{"formula": "Ba2AgIn2", "sg": "C2/m", "xc": "r²SCAN", "EFG tensor eigenvalue Vzz for Ag [×10²¹ V/m²]": 18.3, "Ag-site field-gradient asymmetry parameter": 0.10}
{"formula": "Na5PuO6", "sg": "C2/m", "xc": "r²SCAN", "Pugh's ductility index (B/G)": 1.52, "speed of longitudinal sound waves [km s⁻¹]": 4.78, "S-wave velocity VS [km s⁻¹]": 2.83, "Debye-averaged speed of sound [km s⁻¹]": 3.14, "Debye temp. [K]": 400, "minimum lattice thermal conductivity κ_min [W/m·K]": 1.1}